First-principles data

rhombohedral AgCu3O2 (R-3m, no. 166), temperature: 900, bands: hse06, carriers: holes, doping: 19 by strained cells' stresses (r2SCAN+U) -> longitudinal elastic stiffness given to AMSET 102 GPa